{"formula": "CoNiSi", "sg": "Pnma", "case": "(110) surface, 4.4 Å film", "xc": "PBEsol+SOC", "remark": "doubtful: it includes the strain energy of another functional's geometry", "surface formation energy [J/m²]": 2.47}
{"formula": "lithium aluminum telluride", "sg": "No. 122", "case": "(110) surface, d_slab = 20.2 Å", "xc": "LDA", "remark": "doubtful: it includes the strain energy of another functional's geometry", "surface formation energy [J/m²]": 0.46}
{"formula": "La2PtSe", "sg": "P63/mmc", "case": "(11-20) surface, 8.2 Å film", "xc": "vdW-DF2", "remark": "doubtful: it includes the strain energy of another functional's geometry", "surface formation energy [J/m²]": 0.83}
{"formula": "La3Cu", "sg": "P4/mmm", "case": "(110) surface, 10.3 Å film", "xc": "SevenNet-l3i5 (machine-learned potential)", "surface formation energy [J/m²]": 0.42}
{"formula": "CaIrIn₂", "sg": "No. 63", "case": "(001) surface, d_slab = 8.0 Å", "xc": "PET-MAD-S 1.6 (machine-learned potential)", "surface formation energy [J/m²]": 0.97}
{"formula": "Nb₂Pd", "sg": "No. 140", "case": "(101) surface, d_slab = 7.9 Å", "xc": "PET-MAD-S 1.6 (machine-learned potential)", "surface formation energy [J/m²]": 2.25}
{"formula": "D03 Fe₃Ge", "case": "(110) surface, d_slab = 8.0 Å", "xc": "PBEsol+SOC", "remark": "doubtful: it includes the strain energy of another functional's geometry", "surface formation energy [J/m²]": 2.22}
{"formula": "CaIrIn₄", "sg": "No. 51", "case": "(001) surface, d_slab = 14.9 Å", "xc": "PET-MAD-S 1.6 (machine-learned potential)", "surface formation energy [J/m²]": 0.90}